Simulation summary

Task: estimate the LAK on r2SCAN geometries result for a Zn atom (bonded to 4 O at 1.90 to 2.14 Å) in low-density a-InGaZnO4 model with ρ = 5.24 g·cm⁻³ (defect-free, quenched sample 7) (remark: such values missed their lab check; a learned potential made the glass).
Answer: quadrupole coupling C_Q of ⁶⁷Zn -22.6 MHz

Q: What does HSE06 on r2SCAN geometries give for a Zn atom (bonded to 5 O; 2.45 Å from the defect) at interstitial H (charge -1; as a hydroxyl; nearest metals Zn at 2.4 Å, In at 2.7 Å, In at 2.8 Å, Ga at 2.8 Å and Ga at 3.0 Å) in In-Ga-Zn oxide (amorphous, 1:3:2 metal atomic ratio) (remark: such values missed their lab check; a learned potential made the glass; it may ionize in a larger cell; metals trap two of the electrons, and in HSE06 such forms are almost never as stable as charge +1)?
A: The quadrupole coupling C_Q of ⁶⁷Zn is -17.8 MHz.